Calculated properties

LaBi (Fm-3m) / revPBE (remark: without LO-TO splitting) / top optical phonon: 101 cm⁻¹
Sn$_6$Ge$_3$Si (R3m), (0001) in-plane biaxial strain of +1.6% / GFN1-xTB (tight binding) / energy relative to the unstrained cell: 4.451 meV/atom / mean in-plane stress, positive in tension: 1.375 GPa